OsSn11Li8Br32 (C2/m) was studied in HSEsol, where its atomic volume equals 30.7 Å³/atom.
Hf3Al3C (Fd-3m) was studied in HSE06 hybrid DFT, where its calculated energy band gap equals 0.00 eV.
Ni2Zr3Hf3 (Amm2) was studied in r2SCAN meta-GGA, where its rigidity modulus equals 37 GPa and its Young's modulus equals 99 GPa.
CoThGe2(105) surface (Immm) was studied in r2SCAN meta-GGA (remark: on (105), next to Co), where its r²SCAN barrier height ΔE‡ for dissociating adsorbed H2 equals 0.00 eV and its transition-state energy E_TS for dissociative adsorption of H2 (r²SCAN) equals -0.36 eV.
Li4MgO3 (Pbcn) was studied in HSE06 hybrid DFT, where its calculated minimum direct band gap equals 6.07 eV, its density equals 2.25 g/cm^3 and its energy relative to competing phases equals 42 meV/atom.
Within r2SCAN meta-GGA, Sr23SiO24(120) surface (Amm2) (remark: may be polar) is found to have a surface energy per unit area of 0.76 J/m^2.
delafossite AgLuO2 was studied in r2SCAN meta-GGA, where its rigidity modulus equals 34 GPa and its Young's modulus equals 92 GPa.
Within r2SCAN+rVV10, Yb4BaTe5 (R-3m) is found to have a bulk modulus of 42 GPa.